Computed values

Q: What does transition-state theory on r2SCAN+rVV10 give for one H atom on free-standing monolayer 1H-MoS2 with two S vacancies, one in each face and as close as they can be (remark: not checked against measurements; only between two bound sites, not for getting free; leaving the opening costs more; rough, by a factor of ten or more; no tunnelling)?
A: The base-10 logarithm of the through-sheet barrier-crossing rate in s⁻¹ (from the landing position, 25 °C) is 6.4, the log10 of the prefactor for crossing the barrier through the sheet in s⁻¹, from where it lands, 25 °C is 12.3, the base-10 logarithm of the through-sheet barrier-crossing rate in s⁻¹ (from the landing position, 400 °C) is 10.2 and the log10 of the prefactor for crossing the barrier through the sheet in s⁻¹, from where it lands, 400 °C is 12.8.

Q: What does transition-state theory on r2SCAN+rVV10 give for a single Cl atom on free-standing monolayer 1H-WSe₂ with two Se vacancies, one per face, as close together as possible (remark: not checked against measurements; bonds of the sheet break open; rough, by a factor of ten or more; no tunnelling)?
A: The base-10 logarithm of the through-sheet barrier-crossing rate in s⁻¹ (from the landing position, 25 °C) is -41.7, the log10 of the prefactor for crossing the barrier through the sheet in s⁻¹, from where it lands, 25 °C is 12.6, the base-10 logarithm of the through-sheet barrier-crossing rate in s⁻¹ (from the landing position, 400 °C) is -11.4 and the log10 of the prefactor for crossing the barrier through the sheet in s⁻¹, from where it lands, 400 °C is 12.6.

Q: What does transition-state theory on RPBE-D3(0) on r2SCAN+rVV10 geometries give for one Br atom on free-standing pristine monolayer 1H-WSe2 (remark: not checked against measurements; bonds of the sheet break open; new bonds form within the sheet; the atom probably desorbs more easily than it passes; rough, by a factor of ten or more; no tunnelling)?
A: The base-10 logarithm of the through-sheet barrier-crossing rate in s⁻¹ (from the landing position, 25 °C) is -125.1 and the base-10 logarithm of the through-sheet barrier-crossing rate in s⁻¹ (from the landing position, 400 °C) is -49.1.

Task: estimate the transition-state theory on RPBE-D3(0) on r2SCAN+rVV10 geometries result for one Ar atom on free-standing graphene with a divacancy whose 4 rim atoms each carry one H (remark: not checked against measurements; rough, by a factor of ten or more; no tunnelling).
Answer: base-10 logarithm of the membrane-crossing rate per opening in s⁻¹ from the gas phase at 1 bar and 25 °C -95.6 and base-10 logarithm of the membrane-crossing rate per opening in s⁻¹ from the gas phase at 1 bar and 400 °C -39.2

Task: estimate the transition-state theory on rev-vdW-DF2 on r2SCAN+rVV10 geometries result for a single P atom on a pristine freestanding 1H-WS₂ monolayer (remark: not checked against measurements; the atom probably desorbs more easily than it passes; rough, by a factor of ten or more; no tunnelling).
Answer: base-10 logarithm of the through-sheet barrier-crossing rate in s⁻¹ (from the landing position, 25 °C) -53.3 and base-10 logarithm of the through-sheet barrier-crossing rate in s⁻¹ (from the landing position, 400 °C) -17.2